DFT results

C$_{12}$H$_{17}$N$_3$O$_2$ (space group P$\bar{1}$) / r2SCAN+rVV10 / shortest H–N bond length: 1.02 angstrom / shortest H–O bond length: 1.04 angstrom / shortest C–H bond length: 1.08 angstrom / shortest C–O bond length: 1.24 angstrom / shortest C–N bond length: 1.33 angstrom
NpCm$_2$O$_6$ (space group P$\bar{3}$m1) / r2SCAN meta-GGA / shortest Np–O bond length: 1.95 angstrom / nearest-neighbour distance d(Cm–O): 2.34 angstrom
ZrNbCo intermetallic (space group Fddd) / r2SCAN meta-GGA / Co–Co nearest-neighbor distance: 2.56 angstrom / shortest Nb–Co bond length: 2.60 angstrom / shortest Zr–Co bond length: 2.68 angstrom
ScHf$_2$Ni$_9$ intermetallic (space group P4/mmm) / r2SCAN meta-GGA / shortest Hf–Ni bond length: 2.59 angstrom / Ni–Ni nearest-neighbor distance: 2.60 angstrom / shortest Sc–Ni bond length: 2.60 angstrom
LaPtBN (space group P4/nmm) / r2SCAN meta-GGA / shortest B–N bond length: 1.44 angstrom / shortest Pt–B bond length: 2.31 angstrom / shortest La–N bond length: 2.52 angstrom
MoCr$_3$Ga$_2$C$_2$ (molybdenum chromium gallium carbide) (space group P3m1) / r2SCAN meta-GGA / shortest Cr–C bond length: 2.00 angstrom / shortest Mo–C bond length: 2.13 angstrom / shortest Cr–Ga bond length: 2.69 angstrom
C28H16N4O2S2 (space group P-1) / r2SCAN+rVV10 / shortest C–H bond length: 1.08 angstrom / shortest C–N bond length: 1.16 angstrom / shortest C–O bond length: 1.35 angstrom / C–C nearest-neighbor distance: 1.36 angstrom / shortest C–S bond length: 1.72 angstrom
Mg$_3$Ni$_3$PtO$_8$ (magnesium nickel platinum oxide) (space group R$\bar{3}$m) / r2SCAN+U / shortest Pt–O bond length: 2.02 angstrom / shortest Mg–O bond length: 2.10 angstrom / shortest Ni–O bond length: 2.11 angstrom